Calculated properties

| Crystal | Space group | System | Theory | Remark | Result |
|---|---|---|---|---|---|
| CuMnZr₂(110) surface | P4/mmm | 4.5 Å thick layer | DFT-PBEsol | doubtful | net magnetic moment 0.12 μB per atom |
| GaNb₄C₂P | P6̄m2 | neutral missing P atom (v(P)), 32 atoms per supercell | hybrid DFT (HSE06) | - | density of states within about 0.4 eV of the Fermi level 0.332 states/eV per atom |
| CsCu2Cl2I | P21/m | - | DFT (r2SCAN) | - | lattice constant a 7.645 Å; lattice constant b 5.545 Å; lattice constant c 8.798 Å |
| Ag₂BaSiSe₂Te₂(100) surface | C2 | 7.3 Å thick layer | DFT-PBEsol | - | electron affinity 3.58 eV |
| Hf2VC3 | P-3m1 | - | DFT (r2SCAN) | - | density of states within about 0.2 eV of the Fermi level 0.362 states/eV per atom |
| NiAs-type CuSn | - | Ag at the Cu position (Ag(Cu)), site fraction 1/16 | MACE-MPA-0 (machine-learned potential) | - | substitution energy 0.26 eV |
| La2Rh3PtP4 | C222 | - | hybrid DFT (HSE06) | - | density of states within about 0.4 eV of the Fermi level 0.396 states/eV per atom |
| tetragonal HfSrO₃ | - | H at the O position (H(O)) (6-fold site), site fraction 1/18 | SevenNet-0 (machine-learned potential) | - | substitution energy 5.57 eV |